Computed values

Q: What does r²SCAN give for Ba2ZnIn4Al3 (space group P-4m2, #115)?
A: The absorption cross section per unit volume of a small sphere in water from 400 to 700 nm is 11 μm²/μm³ and the absorption cross section per unit volume of a small sphere in water from 700 to 1350 nm is 5.2 μm²/μm³.

Q: What does r2SCAN+rVV10 give for PtAsS4 (space group C2/m, #12)?
A: The absorption cross section per unit volume of a small sphere in water from 400 to 700 nm is 5.2 μm²/μm³ and the absorption cross section per unit volume of a small sphere in water from 700 to 1350 nm is 2.6 μm²/μm³.

Task: estimate the r²SCAN result for ZrPd9Te2 (space group P4/mmm, #123).
Answer: absorption cross section per unit volume of a small sphere in water from 400 to 700 nm 14 μm²/μm³ and absorption cross section per unit volume of a small sphere in water from 700 to 1350 nm 6.0 μm²/μm³

Task: estimate the r²SCAN result for Mg3Al5 (space group P63/mmc, #194).
Answer: absorption cross section per unit volume of a small sphere in water from 400 to 700 nm 5.5 μm²/μm³ and absorption cross section per unit volume of a small sphere in water from 700 to 1350 nm 1.4 μm²/μm³

Task: estimate the r²SCAN result for ZnGa4 (space group P4/mmm, #123).
Answer: absorption cross section per unit volume of a small sphere in water from 400 to 700 nm 5.8 μm²/μm³ and absorption cross section per unit volume of a small sphere in water from 700 to 1350 nm 1.8 μm²/μm³

Q: What does r²SCAN give for Mg6Rh2Ag (space group P-3m1)?
A: The absorption cross section per unit volume of a small sphere in water from 400 to 700 nm is 20 μm²/μm³ and the absorption cross section per unit volume of a small sphere in water from 700 to 1350 nm is 6.1 μm²/μm³.

Q: What does r²SCAN give for Ti2Ni2Pd (space group P4/mbm, #127)?
A: The absorption cross section per unit volume of a small sphere in water from 400 to 700 nm is 9.5 μm²/μm³ and the absorption cross section per unit volume of a small sphere in water from 700 to 1350 nm is 5.1 μm²/μm³.

Task: estimate the r²SCAN result for BaY2In3 (space group P4/mmm, #123).
Answer: absorption cross section per unit volume of a small sphere in water from 400 to 700 nm 18 μm²/μm³ and absorption cross section per unit volume of a small sphere in water from 700 to 1350 nm 5.2 μm²/μm³

Task: estimate the r²SCAN result for Th2IrAs2 (space group P63/mmc).
Answer: absorption cross section per unit volume of a small sphere in water from 400 to 700 nm 11 μm²/μm³ and absorption cross section per unit volume of a small sphere in water from 700 to 1350 nm 5.8 μm²/μm³

Task: estimate the r²SCAN result for Mn6Ga2CN (space group Fm-3m).
Answer: absorption cross section per unit volume of a small sphere in water from 400 to 700 nm 13 μm²/μm³ and absorption cross section per unit volume of a small sphere in water from 700 to 1350 nm 4.7 μm²/μm³

Q: What does r²SCAN give for SrMg2Pd2 (space group I4/mmm, #139)?
A: The absorption cross section per unit volume of a small sphere in water from 400 to 700 nm is 29 μm²/μm³ and the absorption cross section per unit volume of a small sphere in water from 700 to 1350 nm is 4.8 μm²/μm³.

Q: What does r²SCAN give for LaYIr2Ga2 (space group P-3m1, #164)?
A: The absorption cross section per unit volume of a small sphere in water from 400 to 700 nm is 16 μm²/μm³ and the absorption cross section per unit volume of a small sphere in water from 700 to 1350 nm is 6.4 μm²/μm³.

Task: estimate the r²SCAN result for alpha-PdBi2 (space group C2/m, #12).
Answer: absorption cross section per unit volume of a small sphere in water from 400 to 700 nm 12 μm²/μm³ and absorption cross section per unit volume of a small sphere in water from 700 to 1350 nm 3.8 μm²/μm³

Q: What does r²SCAN give for Sc4RuIr (space group P4/mmm)?
A: The absorption cross section per unit volume of a small sphere in water from 400 to 700 nm is 18 μm²/μm³ and the absorption cross section per unit volume of a small sphere in water from 700 to 1350 nm is 5.7 μm²/μm³.

Q: What does r²SCAN give for YScCuAg (space group P4mm, #99)?
A: The absorption cross section per unit volume of a small sphere in water from 400 to 700 nm is 29 μm²/μm³ and the absorption cross section per unit volume of a small sphere in water from 700 to 1350 nm is 8.0 μm²/μm³.

Task: estimate the r²SCAN result for Ca3Ni4Ga4 (space group I-43m).
Answer: absorption cross section per unit volume of a small sphere in water from 400 to 700 nm 23 μm²/μm³ and absorption cross section per unit volume of a small sphere in water from 700 to 1350 nm 6.6 μm²/μm³

Task: estimate the r²SCAN result for Ni2RuPtAl4 (space group R-3m, #166).
Answer: absorption cross section per unit volume of a small sphere in water from 400 to 700 nm 23 μm²/μm³ and absorption cross section per unit volume of a small sphere in water from 700 to 1350 nm 5.3 μm²/μm³

Task: estimate the r²SCAN result for MgRhIrGe (space group F-43m).
Answer: absorption cross section per unit volume of a small sphere in water from 400 to 700 nm 15 μm²/μm³ and absorption cross section per unit volume of a small sphere in water from 700 to 1350 nm 5.8 μm²/μm³

Q: What does r²SCAN give for ScPdPt6 (space group P4/mmm, #123)?
A: The absorption cross section per unit volume of a small sphere in water from 400 to 700 nm is 13 μm²/μm³ and the absorption cross section per unit volume of a small sphere in water from 700 to 1350 nm is 3.7 μm²/μm³.

Q: What does r²SCAN give for Au2NiAl (space group P4mm, #99)?
A: The absorption cross section per unit volume of a small sphere in water from 400 to 700 nm is 23 μm²/μm³ and the absorption cross section per unit volume of a small sphere in water from 700 to 1350 nm is 4.3 μm²/μm³.

Q: What does r²SCAN give for BaAg2GeAs (space group I4mm, #107)?
A: The absorption cross section per unit volume of a small sphere in water from 400 to 700 nm is 15 μm²/μm³ and the absorption cross section per unit volume of a small sphere in water from 700 to 1350 nm is 9.9 μm²/μm³.

Task: estimate the r²SCAN result for Ti4NbC4 (space group I4/m, #87).
Answer: absorption cross section per unit volume of a small sphere in water from 400 to 700 nm 14 μm²/μm³ and absorption cross section per unit volume of a small sphere in water from 700 to 1350 nm 4.8 μm²/μm³

Task: estimate the r²SCAN result for Mg8Pd2Sn (space group Imm2, #44).
Answer: absorption cross section per unit volume of a small sphere in water from 400 to 700 nm 14 μm²/μm³ and absorption cross section per unit volume of a small sphere in water from 700 to 1350 nm 3.9 μm²/μm³

Q: What does r²SCAN give for CaOsSi (space group P4/nmm)?
A: The absorption cross section per unit volume of a small sphere in water from 400 to 700 nm is 19 μm²/μm³ and the absorption cross section per unit volume of a small sphere in water from 700 to 1350 nm is 6.4 μm²/μm³.

Q: What does r²SCAN give for CaRhZnGe2 (space group I-4m2)?
A: The absorption cross section per unit volume of a small sphere in water from 400 to 700 nm is 18 μm²/μm³ and the absorption cross section per unit volume of a small sphere in water from 700 to 1350 nm is 9.2 μm²/μm³.

Task: estimate the r²SCAN result for Ti4MnPd (space group P4/mmm).
Answer: absorption cross section per unit volume of a small sphere in water from 400 to 700 nm 15 μm²/μm³ and absorption cross section per unit volume of a small sphere in water from 700 to 1350 nm 4.5 μm²/μm³

Q: What does r²SCAN give for Zn4GaAl7 (space group P-3m1, #164)?
A: The absorption cross section per unit volume of a small sphere in water from 400 to 700 nm is 3.5 μm²/μm³ and the absorption cross section per unit volume of a small sphere in water from 700 to 1350 nm is 1.0 μm²/μm³.

Q: What does r²SCAN give for Sc2AuS (space group Cmcm, #63)?
A: The absorption cross section per unit volume of a small sphere in water from 400 to 700 nm is 27 μm²/μm³ and the absorption cross section per unit volume of a small sphere in water from 700 to 1350 nm is 8.3 μm²/μm³.

Task: estimate the r2SCAN+rVV10 result for LaY6Te8 (space group Fm-3m).
Answer: absorption cross section per unit volume of a small sphere in water from 400 to 700 nm 12 μm²/μm³ and absorption cross section per unit volume of a small sphere in water from 700 to 1350 nm 26 μm²/μm³

Q: What does r2SCAN+rVV10 give for Nd2Bi (space group I4/mmm, #139)?
A: The absorption cross section per unit volume of a small sphere in water from 400 to 700 nm is 15 μm²/μm³ and the absorption cross section per unit volume of a small sphere in water from 700 to 1350 nm is 7.6 μm²/μm³.

Task: estimate the r²SCAN result for YPd2Cu3 (space group P6/mmm, #191).
Answer: absorption cross section per unit volume of a small sphere in water from 400 to 700 nm 20 μm²/μm³ and absorption cross section per unit volume of a small sphere in water from 700 to 1350 nm 5.5 μm²/μm³

Task: estimate the r²SCAN result for NbRhIn (space group P63/mmc, #194).
Answer: absorption cross section per unit volume of a small sphere in water from 400 to 700 nm 11 μm²/μm³ and absorption cross section per unit volume of a small sphere in water from 700 to 1350 nm 3.5 μm²/μm³